Computed values

[LAK on r2SCAN geometries] amorphous InGaZnO4 (a-InGaZnO4), In atom (neighbours O at 2.07, 2.08, 2.10, 2.14 and 2.26 Å; nearest metal Zn at 2.96 Å; 5.43 Å from the defect) at an O vacancy holding one H (charge 0; as H on metal; the missing O was bonded to 1 In and 3 Zn; nearest metals Zn at 1.7 Å, Zn at 1.9 Å, Zn at 2.6 Å, In at 2.7 Å and Ga at 3.2 Å) (remark: a learned potential made the glass; this form is never the stable one in HSE06): s-like net spin within the atom's PAW radius = 0.003 electrons, p spin population ρ_p inside the atom's PAW sphere = 0.001 electrons, d-orbital spin population in the atom's PAW sphere = 0.001 electrons
[LAK on r2SCAN geometries] non-crystalline Ga-Zn oxide of metal composition Ga:Zn = 1:1, O atom (neighbours Ga at 1.83 Å (which has 3 O), Zn at 1.94 Å (4 O), Zn at 1.98 Å (4 O); 2.82 Å from the defect) at an O vacancy holding one H (charge 0; as H on metal; the missing O was bonded to 2 Ga and 1 Zn; nearest metals Zn at 1.8 Å, Ga at 1.9 Å, Ga at 2.1 Å, Zn at 3.4 Å and Ga at 3.5 Å) (remark: a learned potential made the glass; this form is never the stable one in HSE06): s-like net spin within the atom's PAW radius = 0.004 electrons, p spin population ρ_p inside the atom's PAW sphere = 0.056 electrons
[LAK on r2SCAN geometries] amorphous In-Zn oxide (In:Zn = 1:1), O atom (neighbours In at 2.07 Å (which has 4 O), Zn at 2.10 Å (5 O), In at 2.12 Å (5 O), In at 2.16 Å (5 O); 2.83 Å from the defect) with the most spin in its sphere at an O vacancy (charge +1; the missing O was bonded to 3 In; nearest metals In at 2.2 Å, In at 2.2 Å, In at 2.4 Å, Zn at 3.2 Å and Zn at 3.4 Å) (remark: a learned potential made the glass; it may ionize in a larger cell; this form is never the stable one in HSE06): s-like net spin within the atom's PAW radius = 0.010 electrons, p spin population ρ_p inside the atom's PAW sphere = 0.084 electrons
[r2SCAN] non-crystalline Ga-Zn oxide of metal composition Ga:Zn = 1:5, O atom (neighbours Zn at 1.95 Å (which has 4 O), Zn at 2.02 Å (3 O), Zn at 2.05 Å (4 O), Zn at 2.08 Å (4 O); 3.32 Å from the defect) at an O vacancy (charge +1; the missing O was bonded to 4 Zn; nearest metals Zn at 1.8 Å, Zn at 2.0 Å, Zn at 2.2 Å, Zn at 2.7 Å and Zn at 3.6 Å) (remark: a learned potential made the glass; this form is never the stable one in HSE06): s-like net spin within the atom's PAW radius = 0.003 electrons, p spin population ρ_p inside the atom's PAW sphere = 0.032 electrons
[LAK on r2SCAN geometries] In-Ga-Zn oxide (amorphous, 5:1:3 metal atomic ratio), In atom (neighbours O at 2.08, 2.12, 2.14 and 2.29 Å; nearest metal Ga at 2.99 Å; 1.94 Å from the defect) with the most spin in its sphere at an O vacancy (charge +1; the missing O was bonded to 3 In and 1 Zn; nearest metals In at 1.9 Å, In at 2.1 Å, In at 2.7 Å, Zn at 2.7 Å and In at 3.6 Å) (remark: a learned potential made the glass; it may ionize in a larger cell; this form is never the stable one in HSE06): s-like net spin within the atom's PAW radius = 0.084 electrons, p spin population ρ_p inside the atom's PAW sphere = 0.077 electrons, d-orbital spin population in the atom's PAW sphere = 0.005 electrons
[LAK on r2SCAN geometries] In-Ga-Zn oxide (amorphous, 1:4:1 metal atomic ratio), In atom (neighbours O at 2.09, 2.09, 2.14, 2.25 and 2.41 Å; nearest metal Ga at 3.13 Å; 4.89 Å from the defect) at an O vacancy (charge +1; the missing O was bonded to 3 Ga; nearest metals Ga at 1.8 Å, Ga at 2.0 Å, Ga at 2.2 Å, Zn at 2.9 Å and Ga at 2.9 Å) (remark: a learned potential made the glass; it may ionize in a larger cell; this form is never the stable one in HSE06): s-like net spin within the atom's PAW radius = 0.003 electrons, p spin population ρ_p inside the atom's PAW sphere = 0.000 electrons, d-orbital spin population in the atom's PAW sphere = 0.000 electrons
[LAK on r2SCAN geometries] amorphous Ga2O3, Ga atom (neighbours O at 1.83, 1.83, 1.88 and 1.90 Å; nearest metal Ga at 2.99 Å; 2.45 Å from the defect) at interstitial H (charge 0; as unbonded H; nearest metals Ga at 2.4 Å, Ga at 2.4 Å, Ga at 2.5 Å, Ga at 2.7 Å and Ga at 3.0 Å) (remark: a learned potential made the glass; this form is never the stable one in HSE06): s-like net spin within the atom's PAW radius = -0.003 electrons, p spin population ρ_p inside the atom's PAW sphere = -0.005 electrons, d-orbital spin population in the atom's PAW sphere = 0.001 electrons
[r2SCAN] In-Ga-Zn oxide (amorphous, 1:3:6 metal atomic ratio), Ga atom (neighbours O at 1.86, 1.89 and 1.90 Å; nearest metal Ga at 2.65 Å; 1.73 Å from the defect) at an O vacancy holding one H (charge 0; as H on metal; the missing O was bonded to 1 In, 2 Ga and 1 Zn; nearest metals Ga at 1.7 Å, Ga at 1.9 Å, Zn at 1.9 Å, In at 2.6 Å and Ga at 3.2 Å) (remark: a learned potential made the glass; this form is never the stable one in HSE06): s-like net spin within the atom's PAW radius = 0.067 electrons, p spin population ρ_p inside the atom's PAW sphere = 0.067 electrons, d-orbital spin population in the atom's PAW sphere = 0.012 electrons